| Crystal | Symmetry | Case | Theory | Remark | ΔE<sub>f</sub> [eV] |
|---|---|---|---|---|---|
| As<sub>8</sub>Te<sub>3</sub> | C2/m, #12 | V<sub>As</sub><sup>×</sup> center (site 4 of 4), 33-atom cell, Te-rich | LDA | doubtful: it includes the strain energy of another functional's geometry | 1.74 |
| Nb<sub>7</sub>V | I4/mmm, #139 | v<sub>V</sub><sup>×</sup> center, 32-atom cell, V-rich | vdW-DF2 | doubtful: it includes the strain energy of another functional's geometry | 1.93 |
| Mg<sub>3</sub>Pt<sub>12</sub>Ge | P4/mmm, #123 | C<sub>i</sub><sup>×</sup> center, 32-atom cell, from the pure elements | HSE06 | doubtful: it includes the strain energy of another functional's geometry | 1.31 |
| In<sub>6</sub>AlSb<sub>7</sub> | Imm2, #44 | Al<sub>i</sub><sup>×</sup> center, 28-atom cell, from the pure elements | r2SCAN | doubtful | 2.37 |
| HfTi<sub>2</sub>VSi<sub>8</sub> | P1, #1 | v<sub>Ti</sub><sup>×</sup> center (site 2 of 2), 36-atom cell, from the pure elements | PET-MAD-S 1.6 (machine-learned potential) | - | 2.90 |
| ZrPd<sub>14</sub>Au | P4/mmm, #123 | V<sub>Pd</sub><sup>×</sup> center (site 5 of 5), 32-atom cell, from the pure elements | r2SCAN | - | 1.38 |
| Pd<sub>4</sub>GaAl<sub>3</sub> | R3, #146 | Ga<sub>Pd</sub><sup>×</sup> center (13-fold site), 32-atom cell, from the pure elements | HSE06 | doubtful: it includes the strain energy of another functional's geometry | 1.69 |
| Ta2Ru3In | P4/mmm | neutral Ta vacancy, 24-atom cell, from the pure elements | r2SCAN | - | 1.69 |
| Sc<sub>6</sub>Pd<sub>5</sub>In | C2/m, #12 | V<sub>Pd</sub><sup>×</sup> center (site 1 of 3), 24-atom cell, from the pure elements | rev-vdW-DF2 | doubtful: it includes the strain energy of another functional's geometry | 2.35 |
| Zn<sub>5</sub>Se<sub>3</sub>Te<sub>2</sub> | R3m, #160 | Se<sub>Te</sub><sup>×</sup> center (site 1 of 2), 40-atom cell, from the pure elements | PBEsol | - | -0.60 |
| Sr<sub>2</sub>TaO<sub>4</sub> | I4/mmm, #139 | V<sub>O</sub><sup>×</sup> center (next to 1 Ta), 35-atom cell, from the pure elements | r2SCAN | doubtful: it includes the strain energy of another functional's geometry | 6.05 |
| Ti<sub>4</sub>AuAg | P4/mmm, #123 | Ag<sub>Ti</sub><sup>×</sup> center (next to 4 Ag and 8 Ti), 24-atom cell, from the pure elements | PET-MAD-S 1.6 (machine-learned potential) | - | 0.89 |
| In<sub>7</sub>P<sub>4</sub>Sb<sub>3</sub> | P1, #1 | V<sub>P</sub><sup>×</sup> center (site 4 of 4), 28-atom cell, from the pure elements | PBEsol | - | 2.11 |
| SnGe<sub>11</sub>Si<sub>4</sub> | P1, #1 | V<sub>Si</sub><sup>×</sup> center (site 2 of 4), 32-atom cell, from the pure elements | HSE06 | doubtful: it includes the strain energy of another functional's geometry | 3.30 |
| WMoPtAl<sub>9</sub> | P312, #149 | V<sub>Al</sub><sup>×</sup> center (site 2 of 4), 36-atom cell, from the pure elements | HSE06 | doubtful: it includes the strain energy of another functional's geometry | 1.38 |
| Au<sub>4</sub>AgCu<sub>2</sub>Sn<sub>5</sub> | P3m1, #156 | V<sub>Au</sub><sup>×</sup> center (site 4 of 4), 36-atom cell, from the pure elements | optPBE-vdW | doubtful: it includes the strain energy of another functional's geometry | 0.36 |